Calculated properties

r2SCAN run on KBa2IrO6 (P21/c, #14) finished: largest atomic moment = 0.75 μB, magnetisation = 0.00 T, lead of parallel spins over the best other order = -7 meV per magnetic atom
r2SCAN run on GeTe (P213, #198) finished: energy of formation = -0.01 eV per atom [experiment: GeTe (R3m): formation enthalpy = -33.5 kJ/mol]
r²SCAN+rVV10 run on K2MgGeS4 (Fddd, #70) finished: volume = 26.5 Å³ per atom
r2SCAN run on In5Ta8N10 (P4/n) finished: net moment = 0.00 μB per atom